Crystal & Case & Method & Remark & Initial-state In 1s core-level binding energy shift relative to the In average in the defect-free film [eV] & Change in the atom's initial-state In 1s binding energy on introducing the defect [eV] \\
\hline
am-InGaZnO$_4$ & In atom (with a share of the trapped electrons; neighbours O at 2.20, 2.20, 2.21 and 2.29 Å; nearest metal Zn at 2.64 Å; 1.67 Å from the defect) at an O vacancy (charge 0; the missing O was bonded to 1 In, 1 Ga and 2 Zn; nearest metals In at 1.7 Å, Zn at 1.9 Å, Zn at 2.1 Å, Ga at 2.6 Å and In at 3.3 Å) & r2SCAN & not checked against measurements; a learned potential made the glass; with the core hole its sign may differ & -0.01 & 0.05 \\